Simulation summary

tetragonal Zr<sub>2</sub>MnFeIr<sub>2</sub>Al<sub>2</sub> [P-4m2]
functional: DFT (LDA)
electronic DOS in a window of about ±0.2 eV centered on the Fermi energy: 0.712 states/eV per atom
spin polarisation near the Fermi level: -69.34 %
max. atomic spin moment m<sub>s</sub>: 0.829 Bohr magnetons